compound  case  functional  remark  result
gaseous RuCpEt(CO)  name: carbonyl(cyclopentadienyl)(ethyl)ruthenium  B2GP-PLYP-D3(BJ)//ωB97X-D3(BJ)  not checked against measurements  vertical ionization energy 7.69 eV; IE_ad 7.17 eV; adiabatic EA with rearrangement of the anion 0.68 eV; vertical detachment energy (VDE) of the structurally rearranged anion 1.80 eV
initially clean a-HfO$_{2}$ with substitutional S_O at an areal density of 7.5 nm⁻²  reaction O(surface) + H2S(g) → S(surface) + H2O(g), in-plane supercell area: 1.20 nm2  r²SCAN+rVV10  not checked against measurements; a rebuilt layer, which a real surface needn't reach; one patch of a glass that a learned potential made; the slab may be too thin  mean ΔE$_{rxn}$ from zero up to this coverage 0.39 eV; coverage-averaged reaction energy, 5.0 nm⁻² → this coverage 0.87 eV